Computed values

## Ca1 Ir1 Nb1 (P4/nmm)
DFT-r2SCAN results
calculated fundamental gap including spin–orbit effects: 0.00 eV

## LaTh5S6 (C2/m)
DFT-r2SCAN results
calculated fundamental gap including spin–orbit effects: 0.00 eV

## Cu1 La1 Sn1 (P6_3/mmc)
DFT-r2SCAN results
calculated fundamental gap including spin–orbit effects: 0.00 eV

## BaIn2SnBi2 (Pmc21)
DFT-HSE06 results
calculated fundamental gap including spin–orbit effects: 0.00 eV

## Hf2 P4 Sc1 Y1 (P2/m)
DFT-r2SCAN results
calculated fundamental gap including spin–orbit effects: 0.00 eV

## Cu1 Pb1 Se3 Yb1 (Cmcm)
DFT-r2SCAN results
calculated fundamental gap including spin–orbit effects: 0.00 eV

## Au1 Mg3 Zn1 (Imma)
DFT-r2SCAN results
calculated fundamental gap including spin–orbit effects: 0.00 eV

## Ge2 K1 Pt1 (Cmcm)
DFT-r2SCAN results
calculated fundamental gap including spin–orbit effects: 0.00 eV